compound & space group & case & method & result & experimental value \\
\hline
In2ZrCl6 & P-31m & - & rev-vdW-DF2 & lowest Γ-point phonon frequency excluding acoustic modes (imaginary reported as negative) -29.57 1/cm & - \\
Bi$_4$SSe$_7$ & Cm & uniaxially strained by -2.4% along [010] & HSE06+D3(BJ) & theoretical electronic band gap 1.24 eV & - \\
Li2CdPbO4 & P2/m & - & PBEsol & volume per atom 11.6 Å³/atom & - \\
C$_6$H$_4$ClNO$_2$ & P$\bar{1}$ & under 1.5 GPa pressure & HSE06+D3 & conduction-band effective mass 1.26 m0 & - \\
CoGe$_3$La & I4mm & biaxial ε$_∥$ = -2%, (001) plane & r²SCAN-L & theoretical electronic band gap 0.00 eV & unstrained CoGe3La (I4mm): band gap 0 eV (a metal, no gap) \\
NbRuCo4 & F-43m & +1.5% biaxial strain in the (111) plane, other dimensions held & PBEsol & magnetization M 1.01 Bohr magnetons per atom & - \\
GaO$_6$Y$_3$ & Cmc2$_1$ & uniaxially strained by +1.6% along [100] & PET-MAD-S 1.6+D3(BJ) (machine-learned potential) & strain energy per atom 2.268 meV per atom; σ (uniaxial, tension positive) 3.449 GPa & - \\
BrCl$_{14}$P$_3$ & I4/m & uniaxially strained by -2% along [110] & PET-OMAD-S+D3(BJ) (machine-learned potential) & volume per atom 23.8 Å³/atom & - \\
HgLi$_2$SSe$_3$Si & Cm & - & PBE0 & theoretical lowest direct band-gap energy E$_{dir}$ 3.110 eV & - \\
CoNbV$_4$ & F$\bar{4}$3m & - & PET-OMat-S (machine-learned potential) & bulk modulus B$_0$ 167 GPa & - \\
GaInPAs & I-4m2 & - & PBEsol & volume per atom 24.0 Å³/atom & - \\
IrNb$_2$O$_8$Ru & Imm2 & - & sX-LDA & theoretical electronic band gap 1.51 eV & - \\
In2GaAlN4 & #38 & -1% uniaxial strain along [100] & GFN1-xTB (tight binding) & strain energy per atom 0.504 meV per atom; σ (uniaxial, tension positive) -1.100 GPa & - \\
Pd$_3$Sc$_2$Y & P4/mmm & biaxial ε$_∥$ = -0.8%, (001) plane & TASK & average DOS within approximately ±0.2 eV of the Fermi level 0.558 states/eV per atom & - \\
α-O$_4$Sr$_2$V & - & biaxial ε$_∥$ = +1.5%, (001) plane & PBEsol & magnetization M 0.12 Bohr magnetons per atom & - \\
RuSc$_6$Se$_2$ & P$\bar{6}$2m & in the Sc$_6$RuTe$_2$ lattice & OFR2 & average DOS within approximately ±0.2 eV of the Fermi level 1.054 states/eV per atom & - \\
CoLa$_6$Sn$_2$ & P$\bar{6}$2m & biaxial ε$_∥$ = +1.5%, (0001) plane & r2SCAN & a 8.591 Å; unit-cell parameter c 4.412 Å; density 6.653 g cm⁻³; mean distance to the closest neighbouring atom 3.172 Å; shortest bond length from Co to its first coordination sphere 2.905 Å; longest Co bond length in the first coordination shell 2.905 Å & - \\
Mn$_2$SiSnY & I4mm & uniaxially strained by +1% along [110] & PBEsol & avg. transverse strain ε$_T$ -0.238 % & - \\
Se$_{12}$Ti$_3$Zr & Cm & uniaxially strained by +1% along [100] & r²SCAN+rVV10 & theoretical electronic band gap 0.33 eV & - \\
Ba2ZrSnO6 & P4/mmm & - & PET-MAD-S 1.6+D3(BJ) (machine-learned potential) & volume per atom 14.4 Å³/atom & - \\
C$_5$Si$_4$Ti & R3m & - & PBEsol & harmonic average of the effective mass of holes over crystal directions 0.899 m0 & - \\
FrCrTe2 & R-3m & - & PBEsol & bulk modulus B$_0$ 36 GPa & - \\
Bi$_2$ClS$_4$Sc & C2/m & under 1.5 GPa pressure & HSE06 & volume per atom 22.6 Å³/atom & - \\
AuBa$_4$Pt & C2/m & - & PBEsol & θ$_D$ from elastic constants 100.0 K & - \\